DFT results

compound, symmetry, case, functional, remark, result, measured
Au3C2Ti3, "R-3m, No. 166", -, r²SCAN, -, heat of formation -0.69 eV atom⁻¹, -
Mg38S6Se31Te, "P-6, No. 174", -, r²SCAN, -, calculated bandgap 3.12 eV, -
GeO5Tm2, "Pnma, No. 62", -, HSE, 4f levels left out, "calculated smallest direct band-gap energy Eg,dir 5.78 eV", -
AlGd2NO3, "I4mm, No. 107", -, r²SCAN, -, ρ 8.21 g/cm3; energy relative to competing phases 69 meV per atom; cohesion energy 6.62 eV atom⁻¹, -
Co4Ni3Sn7, "P6/mmm, No. 191", -, r²SCAN, -, net spin moment 0.00 μ_B/atom, -
Ba6ZnSnO2, Amm2, -, r²SCAN, -, bulk modulus K 28 GPa, -
Ba7F8S3, "R-3m, No. 166", -, HSE, -, "calculated smallest direct band-gap energy Eg,dir 4.65 eV", -
AsBO48Si22, "C2, No. 5", -, r²SCAN, -, bulk modulus K 43 GPa, -
SrCuSbS3, Pmn21, -, r²SCAN+rVV10, -, bulk modulus K 38 GPa, -
In3MgTe4, "I-42m, No. 121", -, r²SCAN+rVV10, -, net spin moment 0.00 μ_B/atom, -
GeO16Sr15, "R3m, No. 160", -, r²SCAN, -, mean atomic volume 17.1 Å3/atom, -
Hg2MgSSe2, "Cmc2_1, No. 36", -, "HSE06 with spin-orbit coupling where it matters, at 300 K", -, valence-band DOS effective mass md* from HSE06 0.85 mₑ, -
Cd4Mg12Se15, "I-43m, No. 217", -, HSE, -, calculated bandgap 3.14 eV, -
NaScHf2S6, C2/m, -, r²SCAN, -, calculated bandgap 1.78 eV, -
CdNi2O4, "I4_1/amd, No. 141", -, HSE, -, energy relative to competing phases 62 meV per atom, -
Al2OsRu2Ti, "Cmmm, No. 65", -, r²SCAN, -, ρ 9.96 g/cm3; energy relative to competing phases 20 meV per atom; cohesion energy 6.16 eV atom⁻¹; electronic DOS g(EF) 0.67 per eV per atom, -
La2NP, "R-3m, No. 166", -, HSEsol, -, heat of formation -1.48 eV atom⁻¹, -
GaIn3Se3, "Pnnm, No. 58", -, HSE, -, calculated bandgap 0.76 eV, -
CdSe, Fm-3m, -, HSE, -, "calculated smallest direct band-gap energy Eg,dir 1.91 eV; calculated band-gap energy (incl. SOC) 0.27 eV", "CdSe (hexagonal (α)): band gap = 1.7 eV (direct); CdSe (hexagonal, P63mc): band gap = 1.74 eV"
As4K5, "C2, No. 5", -, r²SCAN+rVV10, -, heat of formation -0.46 eV atom⁻¹, As4K5 (C2/m): formation enthalpy = -452.7 kJ/mol (298 K)
Ag4GaPt4, "R-3m, No. 166", "(0001) face, sites: 1", "RPA, on RPBE's structures", relaxed again to a volume 8% larger than its try's, E_ads(O) from the RPA 1.65 eV; OH adsorption energy E_ads calculated within the random-phase approximation (RPA) 0.72 eV; E_ads(O) − E_ads(OH) (RPA) 0.93 eV, -
LiNb5O10Sr2, "Cmc2_1, No. 36", -, HSE, -, calculated bandgap 2.03 eV, -
Al2MnScSiZr, "Cmc2_1, No. 36", -, r²SCAN, -, bulk modulus K 109 GPa, -
Al2LiNi, "Fm-3m, No. 225", -, "RPA on RPBE's orbitals, for r²SCAN's lowest face", -, γ_RPA 1.41 J/m2, -